Computed values

| compound | space group | system | functional | remark | result |
|---|---|---|---|---|---|
| MoN | #194 | chlorine atom occupying a nitrogen lattice site, 25% Cl doping | GGA-PBEsol | - | near-Fermi-level density of states (DOS, window half-width ≈ 0.4 eV) 0.514 states/eV per atom |
| La₂NbO₅ | #87 | iron atom occupying a niobium lattice site, site fraction 1/4 | HSE | - | calculated largest eigenvalue gap in the neighborhood of the Fermi level 2.383 eV; calculated electronic gap between occupied and empty levels 2.383 eV; total spin magnetic moment of the cell 3 μB; largest atomic spin magnetic moment 2.619 μB |
| Zn3Hg2Se2Te3 | Imm2 | - | HSE | doubtful: it includes the strain energy of another functional's geometry | mixing energy relative to Zn₅Se₂Te₃ and Hg₅Se₂Te₃ in the Imm2 structure 6.684 meV atom⁻¹ |
| δ-AuSn | P63/mmc | - | BEEF-vdW | - | near-Fermi-level density of states (DOS, window half-width ≈ 0.4 eV) 0.341 states/eV per atom |
| ZrSnS2Se2 | C2/m | sheet, 3 layers | HSE06+D3 | - | mean nearest-neighbour distance 2.601 angstrom; separation of the outermost nuclei along the surface normal 15.72 angstrom; mean spacing of neighbouring layers 6.260 angstrom |
| Zr₄NbN₄ | #87 | (100) facet, film thickness 14.1 Å | r2SCAN+D3(BJ)+SOC | - | work function Φ 2.48 eV |
| InAlSe₂ | #140 | - | HSE12 | - | calculated VBM–CBM gap 0.00 eV |
| Y₉Al₃N₂ | #164 | neutral nitrogen self-interstitial, 28-atom host supercell | LDA | - | near-Fermi-level density of states (DOS, window half-width ≈ 0.4 eV) 0.523 states/eV per atom |